When Pm on Ca's site in Ca3B2N4 [Pnnm] (site 2a at 0 0 0, in the growth that favours it most) is calculated with r2SCAN with HSE06 band edges (remark: further charges may be stable), the formation energy with the Fermi level at midgap is -0.11 eV. We ran r2SCAN with HSE06 band edges on Cl incorporated on the O sublattice (Cl_O) in AgZnPO4 [No. 14] (4e site at (0.07, 0.12, 0.19), most favorable growth conditions for the defect) and found that its formation energy with the Fermi level at midgap is 2.53 eV. When Al on Ge's site in Cu2CdGeSe3S [Cm] (in the growth that favours it most) is calculated with r2SCAN with HSE06 band edges, the formation energy with the Fermi level at midgap is 0.69 eV. When Al incorporated on the Si sublattice (Al_Si) in Ba2Si3O8 [No. 4] (lattice site 2a (0.47 0.53 0.81), growth environment most favourable for its incorporation) is calculated with r2SCAN with HSE06 band edges, the formation energy with the Fermi level at midgap is 0.32 eV. We ran r2SCAN with HSE06 band edges on Be vacancy in Be2SnGeP4 [I-4] (site 2c at 0 0.5 0.25, in the growth that favours it most) (remark: further charges may be stable) and found that its formation energy with the Fermi level at midgap is 2.30 eV. We ran r2SCAN+rVV10 with HSE06 band edges on interstitial Se in Zn2TeSe [P3m1] (in the growth that favours it most) (remark: further charges may be stable) and found that its formation energy with the Fermi level at midgap is 2.33 eV. When a vacancy on the F sublattice (V_F) in CaMg(AsO4)F [No. 15] (optimal growth conditions for forming the defect) is calculated with r2SCAN with HSE06 band edges, the formation energy with the Fermi level at midgap is 0.69 eV. We ran r2SCAN with HSE06 band edges on Al on Si's site in ZnSiAsP [I212121] (in the growth that favours it most) and found that its formation energy with the Fermi level at midgap is 0.00 eV. When a Zn interstitial (Zn_i) in HgZn2Se3 [No. 9] (optimal growth conditions for forming the defect) is calculated with r2SCAN+rVV10 with HSE06 band edges (remark: further charges may be stable), the formation energy with the Fermi level at midgap is 1.52 eV. We ran r2SCAN with HSE06 band edges on a N interstitial (N_i) in Y2ScN3 [No. 164] (optimal growth conditions for forming the defect) and found that its formation energy with the Fermi level at midgap is 3.85 eV. When a vacancy on the S sublattice (V_S) in ordered Cd0.5Zn0.5S [No. 33] (lattice site 4a (0.1 0.14 0.61), growth environment most favourable for its incorporation) is calculated with r2SCAN with HSE06 band edges (remark: further charges may be stable), the formation energy with the Fermi level at midgap is 1.56 eV. When Er on Ba's site in BaGa(BO3)F2 [P63/m] (in the growth that favours it most) is calculated with r2SCAN with HSE06 band edges, the formation energy with the Fermi level at midgap is 1.68 eV.